First-principles data

At the BLYP level, TaNbO5 [Pm] (at 2.5 GPa) shows a calculated Eg of 1.53 eV.